transition-state theory on optB88-vdW//r2SCAN+rVV10 (no better than guessing on published processes) gives the initial uptake of HfCl4 after the inhibitor ethanol (100 Pa; a layer with a one-molecule gap in each cell wherever it stays) on bare C54-TiSi2(001) versus amorphous SiO2 with 4.1 OH per nm² (precursor at 10 Pa) (remark: r2SCAN+rVV10 missed its lab check on sticking probabilities; first steps on ideal surfaces, not a film's selectivity; one patch of a glass that a learned potential made; the limits are for a further step that takes 1 s or no time; the slab has a lower form; this approach missed its lab check on selectivity; uptake on TiSi2(001) is rough) a lower limit of log10 of the uptake rate on TiSi2(001) over that on SiO2 (150 °C) of -6.1, a lower limit of log10 of the uptake rate on TiSi2(001) over that on SiO2 (250 °C) of -8.3, a lower limit of log10 of the uptake rate on TiSi2(001) over that on SiO2 (350 °C) of -9.7, a upper limit of log10 of the uptake rate on TiSi2(001) over that on SiO2 (150 °C) of 0.0, a upper limit of log10 of the uptake rate on TiSi2(001) over that on SiO2 (250 °C) of 0.0 and a upper limit of log10 of the uptake rate on TiSi2(001) over that on SiO2 (350 °C) of 0.1.